Computed values

| Compound | Symmetry | Functional | Result | measured |
|---|---|---|---|---|
| Na2TlSb | Fm-3m, no. 225 | r2SCAN+rVV10 | calculated density 5.89 g/cc; E_hull (compound itself excluded from the hull) 10 meV atom⁻¹; cohesive energy Ec 2.26 eV/atom | - |
| PtBr2 | R-3, no. 148 | r2SCAN+rVV10 | calculated density 6.49 g/cc; cohesive energy Ec 3.23 eV/atom | PtBr2 (phase not stated): density 6.65 g/cm³ (298 K), cohesive energy 2.96 eV per atom (heats of formation) |
| Li4SrP2 | R-3m, no. 166 | r2SCAN+rVV10 | calculated density 2.38 g/cc; E_hull (compound itself excluded from the hull) -13 meV atom⁻¹; cohesive energy Ec 3.18 eV/atom | - |
| SrNb2O6 | R3 | r2SCAN meta-GGA | calculated density 4.93 g/cc; E_hull (compound itself excluded from the hull) 76 meV atom⁻¹; cohesive energy Ec 6.58 eV/atom | SrNb2O6 (monoclinic, P21/c): density 5.11 g/cm³ (298 K) |